Computed values

Task: estimate the rev-vdW-DF2 result for the reaction CH2CH(CH2)O* → CH2CH(CH)O* + H* on Mo(321) (remark: this method missed its lab check).
Answer: activation energy from the adsorbed reactant 0.84 eV

Task: estimate the optB88-vdW//rev-vdW-DF2 result for scission of surface-bound Si(CH3)3(OH) into surface-bound Si(CH3)2(OH) and CH3 on Ru(0001) (remark: the same calculation in rev-vdW-DF2 missed its lab check).
Answer: activation energy from the adsorbed reactant 0.93 eV and saddle-point energy with respect to the gaseous reactant -0.06 eV